DFT results

(103)-oriented orthorhombic YTcN2 surface (Pnma)
functional: RPBE
remark: on (103), next to Tc
barrier to splitting gaseous CH4 in RPBE: 0.60 eV
transition-state energy for splitting CH4 in RPBE: 0.60 eV
energy of CH4's fragments side by side in RPBE: -0.17 eV

Ir4SnSb3 (Pmmn), (001) surface
functional: RPBE
remark: on (001), next to Ir
barrier to splitting gaseous CH4 in RPBE: 1.61 eV
transition-state energy for splitting CH4 in RPBE: 1.61 eV
energy of CH4's fragments side by side in RPBE: 1.37 eV

ZnGa6ON6 (P63), (10-10) surface
functional: RPBE
remark: on the GaN side of (10−10), C nearest to Ga, H to N
barrier to splitting gaseous CH4 in RPBE: 1.11 eV
transition-state energy for splitting CH4 in RPBE: 1.11 eV